{"compound": "CuZn2GaTe4", "space_group": "I-42m", "method": "r²SCANh, of the electrons alone, at long wavelengths", "birefringence": 0.019, "refractive index": 2.912}